DFT results

r2SCAN predicts that Ni2AuSe4 (P-1) has a B_0 of 32 GPa.
r2SCAN+U predicts that NaLiNi(PO4)F (P21/c) has a B_0 of 96 GPa.
r2SCAN gives PrBi2O4Br (No. 123) a B_0 of 69 GPa.
r2SCAN predicts that intermetallic MoIr5Ga4 (No. 123) has a B_0 of 262 GPa.
r2SCAN+rVV10 predicts that Y2Ag3ScTe6 (C2/m) has a B_0 of 51 GPa.
r2SCAN gives RhSiTe (No. 14) a B_0 of 126 GPa.
r2SCAN gives intermetallic Nb2MnFe3 (No. 194) a B_0 of 164 GPa.
r2SCAN predicts that intermetallic VNi5 (No. 12) has a B_0 of 234 GPa.
r2SCAN predicts that La3Tl (Pm-3m) has a B_0 of 36 GPa.
r2SCAN predicts that Pd6GeAs2 (No. 189) has a B_0 of 160 GPa.
r2SCAN gives Zr8O3N (No. 12) a B_0 of 171 GPa.
r2SCAN+rVV10 gives Mn2Se3S (No. 164) a B_0 of 36 GPa.
r2SCAN predicts that Mg3In5 (I4/mmm) has a B_0 of 46 GPa.
r2SCAN gives strontium neodymium bismuth oxide (Sr2NdBiO6) (No. 14) a B_0 of 122 GPa.
r2SCAN+U predicts that calcium zinc cobalt fluoride (CaZnCoF6) (No. 163) has a B_0 of 84 GPa.
r2SCAN predicts that intermetallic YSc2Sn (No. 63) has a B_0 of 65 GPa.
r2SCAN+rVV10 gives CsYbBr3 (Pm-3m) a B_0 of 26 GPa.
r2SCAN gives intermetallic YTi2Rh4Al (No. 166) a B_0 of 132 GPa.
r2SCAN gives Y6SiSe5 (No. 12) a B_0 of 78 GPa.
r2SCAN predicts that strontium calcium iridium oxide (SrCa2IrO6) (No. 14) has a B_0 of 108 GPa.
r2SCAN+U predicts that NiMn2SnO6 (P1) has a B_0 of 181 GPa.
r2SCAN+rVV10 gives LiTlHg2S4 (I-42m) a B_0 of 48 GPa.
r2SCAN gives Sc3Mg2Ag3 (Immm) a B_0 of 70 GPa.
r2SCAN predicts that FeAl3Si2 (I4cm) has a B_0 of 127 GPa.
r2SCAN predicts that barium bismuth magnesium fluoride (BaBiMgF7) (No. 14) has a B_0 of 48 GPa.
r2SCAN predicts that intermetallic LaMg2Ag4 (No. 139) has a B_0 of 70 GPa.
r2SCAN gives gadolinium rhodium silicide (GdRhSi3) (No. 107) a B_0 of 129 GPa.
r2SCAN+rVV10 gives Mg4Se3S (No. 160) a B_0 of 53 GPa.
r2SCAN gives intermetallic Y2Mg3Pd2 (No. 12) a B_0 of 68 GPa.
r2SCAN predicts that Ni5InSi (P4/mmm) has a B_0 of 179 GPa.
r2SCAN predicts that intermetallic PtCu2Zn5 (No. 139) has a B_0 of 141 GPa.
r2SCAN predicts that zinc aluminum chromium sulfide (ZnAlCr4S8) (No. 216) has a B_0 of 90 GPa.